DFT results

1. AlSbO$_4$ (space group I4$_1$md): r2SCAN+rVV10 shear modulus 132 GPa, Young's modulus 331 GPa
2. Cs$_2$MgTe$_2$ (space group Ibam): r2SCAN+rVV10 shear modulus 5 GPa, Young's modulus 13 GPa
3. MgBeTe$_2$ (space group Pna2$_1$): r2SCAN+rVV10 shear modulus 22 GPa, Young's modulus 58 GPa
4. Sc$_2$Co$_2$In (space group P4/mbm): r²SCAN shear modulus 44 GPa, Young's modulus 113 GPa
5. Ag8Ru8O27 (space group P-4m2): r2SCAN+U shear modulus 81 GPa, Young's modulus 206 GPa
6. RuPdGa2 (space group Pmma): r²SCAN shear modulus 61 GPa, Young's modulus 166 GPa
7. Nb$_4$Mo$_{10}$P$_7$S$_{14}$ (space group P$\bar{6}$): r2SCAN+rVV10 shear modulus 42 GPa, Young's modulus 106 GPa
8. defect chalcopyrite CoGa$_2$S$_4$: r2SCAN+rVV10 shear modulus 32 GPa, Young's modulus 80 GPa
9. L12 AgAu3 (space group Pm-3m): r²SCAN shear modulus 20 GPa, Young's modulus 58 GPa
10. Dy$_4$Be$_3$Al$_3$As$_9$ (space group P$\bar{3}$m1): r²SCAN shear modulus 41 GPa, Young's modulus 102 GPa
11. SrNd2Ga2O7 (space group P1): r²SCAN shear modulus 78 GPa, Young's modulus 202 GPa
12. Cr$_3$Ir$_2$Au$_2$ (space group I4/mmm): GGA-PBEsol shear modulus 94 GPa, Young's modulus 245 GPa
13. PbY6Ge2S14 (space group P3): r²SCAN shear modulus 31 GPa, Young's modulus 81 GPa
14. KIrTe$_2$ (space group R$\bar{3}$m): r2SCAN+rVV10 shear modulus 29 GPa, Young's modulus 74 GPa
15. Mg$_3$BeGa$_8$Te$_{16}$ (space group P$\bar{4}$): r²SCAN shear modulus 19 GPa, Young's modulus 47 GPa
16. CsNb$_5$W$_4$Si$_{18}$N$_{36}$ (space group P$\bar{6}$): r²SCAN shear modulus 43 GPa, Young's modulus 107 GPa
17. KNaSbAsF$_{10}$ (space group P1): r2SCAN+rVV10 shear modulus 6 GPa, Young's modulus 15 GPa
18. Gd$_{25}$Mo$_3$O$_{48}$ (space group R$\bar{3}$): r²SCAN shear modulus 56 GPa, Young's modulus 150 GPa
19. Cs$_2$AuTl$_2$In$_4$ (space group I4/mmm): GGA-PBEsol shear modulus 10 GPa, Young's modulus 24 GPa
20. Mg$_2$HfTiO$_6$ (space group R3): r2SCAN+U shear modulus 97 GPa, Young's modulus 247 GPa
21. CaPt$_3$ (space group Pm$\bar{3}$m): r²SCAN shear modulus 63 GPa, Young's modulus 168 GPa
22. Sr$_2$AlV$_2$O$_9$ (space group P2$_1$/m): r2SCAN+U shear modulus 33 GPa, Young's modulus 81 GPa
23. pyrite-type PdSb$_2$: r²SCAN shear modulus 37 GPa, Young's modulus 99 GPa
24. RbIr$_4$GaAl$_2$Ge (space group I4mm): r2SCAN+rVV10 shear modulus 61 GPa, Young's modulus 133 GPa
25. AgVWO6 (space group P-1): r²SCAN shear modulus 32 GPa, Young's modulus 84 GPa
26. NaLaTi$_2$Bi$_2$O$_2$ (space group P4/nmm): r2SCAN+rVV10 shear modulus 38 GPa, Young's modulus 95 GPa
27. CaTi5O11 (space group Pnma): r²SCAN shear modulus 74 GPa, Young's modulus 194 GPa
28. CaHfO3 (space group R-3): DFT-LDA shear modulus 66 GPa, Young's modulus 173 GPa
29. Rb$_3$Y$_{18}$Sn$_4$Se$_{17}$ (space group Cm): r²SCAN shear modulus 32 GPa, Young's modulus 81 GPa
30. Ni$_5$Ir$_2$Al$_5$Si$_3$ (space group R3m): r²SCAN shear modulus 57 GPa, Young's modulus 155 GPa
31. NaNb$_4$C$_2$N$_3$ (space group R$\bar{3}$m): r²SCAN shear modulus 134 GPa, Young's modulus 331 GPa
32. HgZr4N3 (space group R-3m): r²SCAN shear modulus 95 GPa, Young's modulus 243 GPa